compound; space group; case; theory; remark; result
In3Ti2S8; Imm2; (001) facet; r2SCAN meta-GGA; -; surface energy γ 0.27 J/m²
La2NiInO6; Pmn21; -; r²SCAN+U; the magnetic order is undecided; "maximum atomic magnetic moment μ_max 1.29 μ_B; saturation magnetization 0.09 T; absolute spin polarisation at the Fermi level 100 %; lowest energy among non-FM spin configurations, referenced to FM 0.0 meV per magnetic atom"
LiTiO2; I41/amd; -; r2SCAN meta-GGA; -; "t_max (frontier d bands) 0.519 eV; energy spread of the frontier d-orbital levels 0.19 eV; W (frontier d-orbital bandwidth) 3.20 eV; effective lattice dimensionality set by the strong intersite hopping amplitudes 3"
NiInGaO4; P4122; -; r²SCAN+U; -; crystal density 6.48 g/cc
CrNbF6; I4/mmm; -; r²SCAN+U; -; "maximum atomic magnetic moment μ_max 3.11 μ_B; saturation magnetization 0.00 T; lowest energy among non-FM spin configurations, referenced to FM -25 meV per magnetic atom"
YSnVS5; P21; -; r²SCAN+rVV10; -; enthalpy of formation -1.25 eV atom⁻¹
MnTcO3; R-3; -; r²SCAN+U; -; calculated smallest valence-to-conduction band separation at the same k-point 1.90 eV
Ba2HfNbTe6; P4/mmm; -; r2SCAN meta-GGA; -; net spin moment 0.00 μB/atom
Ag3RhHfO5; Cc; -; r2SCAN meta-GGA; -; enthalpy of formation -1.43 eV atom⁻¹
Fe6SnSb; P-6m2; -; r2SCAN meta-GGA; -; volume 14.2 Å³/atom
Fe2Ni2PdAs4; C2/m; -; r²SCAN+rVV10; -; net spin moment 0.00 μB/atom
Ni2Sc5SbO12; I212121; -; r²SCAN+U+rVV10; -; volume 11.5 Å³/atom